First-principles data

According to HSE06, Cu5PtNi2 in I4/mmm has an incompressibility of 166 GPa.
At the HSE06 level, rhombohedral LiNCO in R3m shows a computed lowest direct band-gap energy E<sub>dir</sub> of 6.371 eV.
According to rev-vdW-DF2, ZnSeO4 in I41/a (-0.75% uniaxial strain along [100]) has a computed lowest direct band-gap energy E<sub>dir</sub> of 2.373 eV.
At the rVV10 level, CH6F6N3As in R-3m (at 6 GPa) shows a V/N of 8 A^3/atom.
At the PBEsol level, MnPtCo3Ni3 in Amm2 (on the lattice of MnFeCo3Ni3) shows an avg. NN distance r<sub>NN</sub> of 2.425 Å and a mean bond length between the Pt site and its 12 nearest neighbours of 2.479 Å.
At the rSCAN level, Ba4PbO5 in I4/m (remark: doubtful) shows an electron effective mass m* of 0.60 m0.
According to PBEsol, YSO in Cm (remark: doubtful) has a hole effective mass (harmonic mean over directions) of 1.236 m0.
According to PET-MAD-S 1.6 (machine-learned potential), tetragonal BaCuTe<sub>2</sub> in P4/nmm (+0.5% (001) biaxial strain) has an E<sub>strained</sub> − E<sub>unstrained</sub> of 0.374 meV per atom and an average in-plane stress (tensile positive) of 0.384 GPa.